DFT results

Calculations on an F atom (bonded to Mo; accepting an H bond from N, accepting an H bond from O; one of 4 alike) of intact adsorbed MoF6 on aminated m-HfO2(001) (3.8 μ-NH2 nm⁻², 3.8 μ-OH nm⁻²) (coverage 0.95 per nm²) with r2SCAN ΔSCF on r2SCAN+rVV10 geometries (remark: not checked against measurements; the surface is metastable, as it has a lower form; at best metastable, as a reacted form is lower) yield a core-level F 1s binding-energy shift (relative to F bonded to Mo in gaseous MoF6) of -3.63 eV, an initial-state part of the F 1s shift (relative to F bonded to Mo in gaseous MoF6) of -2.25 eV and a final-state (screening) part of the F 1s shift (relative to F bonded to Mo in gaseous MoF6) of -1.38 eV.
With PBEsol ΔSCF on r2SCAN+rVV10 geometries, we obtain for an F atom (in F5W; bonded to W; F-W 1.83 Å; one of 3 alike) of the adsorbed product of the step WF6 → WF5* + F* on clean GaN(10-10) (coverage 1.01 per nm²) (remark: not checked against measurements; the product may have lower forms; less sure, as electrons probably drifted into a level that the hole pulls down) a core-level F 1s binding-energy shift (relative to F bonded to W in gaseous WF6) of -2.87 eV.
With PBEsol ΔSCF on r2SCAN+rVV10 geometries, we obtain for an F atom (bonded to Cl; accepting an H bond from N; one of 3 alike) of intact adsorbed ClF3 on silicon (100) surface (2×1) whose dimers each carry one hydrogen atom and one NH2 group, with all the groups on the same side of the row (coverage 0.85 per nm²) (remark: not checked against measurements; at best metastable, as a reacted form is lower; less sure, as electrons probably drifted into a level that the hole pulls down) a core-level F 1s binding-energy shift (relative to F bonded to Cl in gaseous ClF3, a mean over 3 such atoms) of -4.94 eV.
With HSE06 ΔSCF on r2SCAN+rVV10 geometries, we obtain for an F atom (bonded to Si of the surface; one of 2 alike) of reacted SF6 (split into F3S (on Ge), F (on Ge) and 2 × F (on Si)) on p(2×2) asymmetric-dimer phase of clean Si0.5Ge0.5(100) (coverage 0.82 per nm²) (remark: not checked against measurements; one random arrangement of the alloy; other products may be lower) a core-level F 1s binding-energy shift (relative to F bonded to S in gaseous SF6) of -4.72 eV.
With r2SCAN ΔSCF on r2SCAN+rVV10 geometries, we obtain for an F atom (bonded to Mo, and to 2 Zn of the surface) of intact adsorbed MoF6 on fluorinated wurtzite ZnO(10-10), with 11.9 F per nm² (coverage 0.75 per nm²) (remark: not checked against measurements; the surface is metastable, as it has a lower form; partly dissociated, with a bond stretched by over 18%; at best metastable, as a reacted form is lower; a bond of the surface opens) a core-level F 1s binding-energy shift (relative to F bonded to Mo in gaseous MoF6) of -0.90 eV, an initial-state part of the F 1s shift (relative to F bonded to Mo in gaseous MoF6) of 0.33 eV and a final-state (screening) part of the F 1s shift (relative to F bonded to Mo in gaseous MoF6) of -1.23 eV.